DFT results

Q: What does r²SCAN give for the C(N)-V(N) associate in orthorhombic Si2N2O in Cmc21, no. 36 (most stable geometry for each charge state) (remark: the pair may not be bound; not checked against measurements)?
A: The Ω_rel for q = -2 with EF at the valence-band maximum is 9.2 Å3, the relaxation volume in charge state -2 with the Fermi level at the conduction band minimum is -12.1 Å3, the sensitivity of the defect formation energy to biaxial tensile strain in the (001) plane, charge state -2, electron chemical potential at the VBM is 39 meV/% and the strain derivative of the defect formation energy under uniaxial tension along [100], charge state -2, Fermi level at the VBM is -49 meV/%.

Task: estimate the r²SCAN result for the Ca(Al)-Zr(Al) associate in alpha-Al2O3 in R-3c, no. 167 (most stable geometry for each charge state) (remark: not checked against measurements).
Answer: Ω_rel for q = +1 with EF at the valence-band maximum 23.4 Å3 and relaxation volume in charge state +1 with the Fermi level at the conduction band minimum 31.4 Å3